Simulation summary

Within RPBE on r²SCAN geometries, vacancy-assisted tin migration in IrSi (iridium silicide) [Pnma, #62] (replacing silicon, paired with a silicon vacancy, b the shortest and c the longest axis) (remark: not checked against measurements) is found to have a solute–vacancy binding energy (positive = attractive) of 0.40 eV.
Within RPBE on r²SCAN geometries, vacancy-assisted osmium migration in ScAl intermetallic [Pm-3m, #221] (on the Al sublattice, in a pair with one Al vacancy) (remark: not checked against measurements) is found to have a solute–vacancy binding energy (positive = attractive) of 0.15 eV.
Within r²SCAN, AlAs (aluminum arsenide) [F-43m, #216] (pure shear stress on the (001) plane in the [110] direction) (remark: not checked against measurements) is found to have a γ_eng at τ_peak of 31.5 %.
Within HSE06 on r²SCAN geometries, the recoil ejection of SiCl2 from the surface of (100) silicon substrate, originally bare with buckled dimers in a p(2×2) pattern, that has taken up 8.5 × 10¹⁴ Cl atoms cm⁻² (whole SiCl2 group kicked along the outward surface normal, 2 Si–Si bonds to the surface, group's Si atom 3.57 Å below the topmost atom, 1.18 nm² cell, 0 K) (remark: the same calculation in r2SCAN missed its lab check on differences between elements' cohesive energies) is found to have an unrelaxed removal energy of neutral SiCl2 (all atoms fixed) of 3.56 eV.
a Si dangling bond (backed by one Ge, one O and one Si) near the interface of HfO2/SiO2 on Si0.5Ge0.5(001) strained to Si (0.4 Å into the Si0.5Ge0.5 from interface 4, the lower (001) face of Si0.5Ge0.5 against SiO2, total charge 0, reaction: Si• + H2O → Si-OH + H) was studied in HSE06 (remark: one path at one site in one model; the molecule starts bonded to another atom; the released atom ends up bonded, not free; not checked against measurements), where its relative energy of the initial state (zero: separated neutral dangling bond and H2O gas molecule) equals -1.17 eV.
A pair made of nitrogen replacing arsenic and an arsenic monovacancy in zinc-blende AsGa (charge +3, Cs symmetry, local vibrational mode: the 3rd highest of 3) was studied in r²SCAN, where its KE(defect N)/KE(mode) equals 0.94 and its vibration angle of the defect's N atom from a ⟨111⟩ direction equals 0 °.
The reaction AlBr* + F* + HBr(g) → AlBr2* + HF(g) at a top Al atom (originally bonded to 3 F and 3 O) on fluorinated α-Al2O3(0001) with 10.2×10¹⁴ F/cm² (surface: rebuilt, cell area: 1.37 nm²) was studied in r²SCAN+rVV10 (remark: not checked against measurements; the surface has many rebuilt forms, and lower ones may exist), where its ligand uptake energy (negative = exothermic) equals 0.51 eV.
Within HSE06-D3(BJ) on r²SCAN+rVV10 geometries, an antiparallel bilayer of H-WTe2 on PtS2 in AbC BaB stacking (sites lettered from the bottom, anions in capitals, strained to a common lattice) (remark: not checked against measurements) is found to have a potential step (top vacuum minus bottom vacuum) of 146.0 mV.